DFT results

| Compound | Case | Functional | Remark | Kinetic energy E_k of Ar after scattering from the surface [eV] | Reflected Ar energy as a percentage of its incident energy [%] |
|---|---|---|---|---|---|
| initially adsorbate-free p(2×2) asymmetric-dimer Si(100) slab with F added at an areal density of 13.5 nm⁻² | one impact of a neutral 75 eV Ar atom, vertical incidence, aimed 0.1 Å from the highest Si, line passing 1.30 Å from an F at z = +0.8 Å and 1.50 Å from an F at z = +0.6 Å (z up from the top), slab 0 K | PBEsol molecular dynamics | not checked against measurements; one trajectory, not a mean | 1.10 | 1.5 |
| β-Si3N4 (0001) face with 6.0 F/nm² plus 6.0 NH/nm² | one impact of a neutral 25 eV Ar atom, normal incidence, impact parameter 0.15 Å to H (0.7 Å above the top) and 0.52 Å to N (0.2 Å below the top), slab at 0 K | RPBE molecular dynamics | not checked against measurements; one trajectory, not a mean | 2.90 | 11.6 |